| Compound | System | Functional | Remark | D(0 K) [eV] |
|---|---|---|---|---|
| removal of one neutral oxygen atom from Ti(O)H⁺ in vacuum to leave TiH⁺ | - | ωB97M-V//ωB97X-D3(BJ) | not checked against measurements; unsure, as CCSD(T) disagrees | 5.64 |
| gas-phase dissociation Si(O)MeCl⁻ → SiOCl⁻ + CH3 | - | ωB97M-V//ωB97X-D3(BJ) | not checked against measurements | 1.45 |
| gas-phase reaction CrO<sub>2</sub>I<sub>2</sub>⁻ → CrOI<sub>2</sub> + O⁻ | - | ωB97M-V//ωB97X-D3(BJ) | not checked against measurements; unsure, as CCSD(T) disagrees; the double hybrid and the other functionals disagree | 6.37 |
| cleavage of free Mo(CO)4(NH3)⁺ into Mo(CO)3(NH3) and CO with the charge remaining on Mo(CO)3(NH3) | - | ωB97M-V//ωB97X-D3(BJ) | not checked against measurements; far from the other functionals | 1.31 |
| InCl<sub>2</sub>(AsH<sub>3</sub>)⁻(g) → InCl<sub>2</sub>⁻(g) + AsH<sub>3</sub>(g) | - | ωB97M-V//ωB97X-D3(BJ) | not checked against measurements | 0.19 |
| gas-phase dissociation SbH2(SMe)⁻ → SbH2⁻ + SMe | - | ωB97M-V//ωB97X-D3(BJ) | not checked against measurements | 1.30 |
| dissociation of SeI<sub>2</sub>⁻ into SeI⁻ and I in the gas phase | - | ωB97M-V//ωB97X-D3(BJ) | not checked against measurements | 1.40 |
| gas-phase dissociation nPrNH2⁺ → NH2CH2CH2⁺ (rearranged) + CH3 | parent molecule: propylamine | ωB97M-V//ωB97X-D3(BJ) | not checked against measurements | 0.34 |
| gas-phase dissociation Ir(iPr-amd)(CO)⁺ → Ir(iPr-amd)⁺ + CO | iPr-amd: N,N'-diisopropylacetamidinato | ωB97M-V//ωB97X-D3(BJ) | not checked against measurements; far from the other functionals | 2.26 |
| removal of one neutral iodine atom from IrI<sub>2</sub>⁺ in vacuum to leave IrI⁺ | - | ωB97M-V//ωB97X-D3(BJ) | not checked against measurements; includes a large, rough spin-orbit shift; a ground state's spin is unsure | 2.10 |
| gas-phase dissociation n-C3F7⁻ → CF3CF2CF + F⁻ | parent molecule: heptafluoropropyl radical | ωB97M-V//ωB97X-D3(BJ) | not checked against measurements | 3.43 |
| the gas-phase dissociation NbI⁻ → Nb + I⁻ | - | ωB97M-V//ωB97X-D3(BJ) | not checked against measurements; a ground state's spin is unsure | 1.43 |
| gas-phase dissociation In(NMe3)⁺ → In + NMe3⁺ | - | ωB97M-V//ωB97X-D3(BJ) | not checked against measurements | 3.33 |
| dissociation of Zn(CF<sub>3</sub>)<sub>2</sub>⁺ into Zn(CF<sub>3</sub>) and CF<sub>3</sub>⁺ in the gas phase | - | ωB97M-V//ωB97X-D3(BJ) | not checked against measurements | 1.65 |
| gas-phase dissociation ZnEt(SH)⁺ → ZnEt⁺ + SH | - | ωB97M-V//ωB97X-D3(BJ) | not checked against measurements | 1.61 |
| gas-phase fragmentation of SbO<sub>2</sub>Cl⁺ to Cl⁺ and neutral SbO<sub>2</sub> | - | ωB97M-V//ωB97X-D3(BJ) | not checked against measurements | 4.52 |